1. gaseous InCl2(OCH2CF3), name: dichloro(2,2,2-trifluoroethoxo)indium: binary-encounter-Bethe (BEB) theory on G0W0 levels//ωB97X-D3(BJ) (remark: not checked against measurements) total electron-impact ionization cross section at 12 eV 0.0935 Å², total electron-impact ionization cross section at 15 eV 1.74 Å², total electron-impact ionization cross section at 20 eV 5.20 Å², total electron-impact ionization cross section at 30 eV 10.9 Å², total electron-impact ionization cross section at 50 eV 16.6 Å², total electron-impact ionization cross section at 70 eV 18.5 Å²